{"formula": "the reaction H2O2* → 2 OH* on Rh(111) precovered with 1.9 (MeCp) per nm²", "case": "1.57 nm² cell", "xc": "harmonic transition-state theory on rev-vdW-DF2", "remark": "this method missed its lab check on clean surfaces' barriers", "log10 k_fwd (s⁻¹) at 200 °C": 12.7, "log10 k_fwd (s⁻¹) at 300 °C": 12.8, "log10 k_fwd (s⁻¹) at 400 °C": 12.8, "300 °C reverse rate constant per site at unit coverages, log10(k/s⁻¹)": -10.8}
{"formula": "reaction Ti(N(CH3)2)2Cl2* → Ti(N(CH3)2)2Cl* + Cl* on Al-terminated Al3Ti(110) precovered with 2.9 CH3CH(CH2)CH3 per nm²", "case": "cell cross-section 1.4 nm^2", "xc": "harmonic transition-state theory on rev-vdW-DF2", "remark": "this method missed its lab check on clean surfaces' barriers; the layer rearranges into a higher form than its reference, and a lower one may exist; the barrier may be too high, as the path starts above the reactants' lowest state; the search may have missed a lower arrangement of the layer; may be too fast, as any rise to the separated fragments isn't counted", "log10 k_fwd (s⁻¹) at 200 °C": 7.2, "log10 k_fwd (s⁻¹) at 300 °C": 8.5, "log10 k_fwd (s⁻¹) at 400 °C": 9.4}
{"formula": "reaction AlCl3* + CuI* → AlCl3I* + Cu* on Al/Cu-terminated θ-CuAl2(101)", "xc": "harmonic transition-state theory on RPBE//rev-vdW-DF2", "remark": "only an estimate, as no saddle converged; further bonds break past the saddle", "log10 of the forward rate constant in s⁻¹ at 200 °C, per site at unit coverages": 2.3, "log10 of the forward rate constant in s⁻¹ at 300 °C, per site at unit coverages": 4.1, "log10 of the forward rate constant in s⁻¹ at 400 °C, per site at unit coverages": 5.3, "300 °C reverse rate constant per site at unit coverages, log10(k/s⁻¹)": 11.0}
{"formula": "the reaction Ir(MeCp)(cod)* → Ir(cyclo[CCH2CH2CHCHCH2CH2CH])(MeCp)* + H* on Ir(211) precovered with 5.5 H per nm²", "case": "1.82 nm² cell, cod: 1,5-cyclooctadiene", "xc": "harmonic transition-state theory on rev-vdW-DF2", "remark": "this method missed its lab check on clean surfaces' barriers; an adsorbate's ring lies on the surface, and has nearly left its metal; the barrier may be far too high, as the path may not begin at the reactant's lowest pose; may be too fast, as any rise to the separated fragments isn't counted", "log10 k_fwd (s⁻¹) at 200 °C": 7.4, "log10 k_fwd (s⁻¹) at 300 °C": 8.2, "log10 k_fwd (s⁻¹) at 400 °C": 8.9}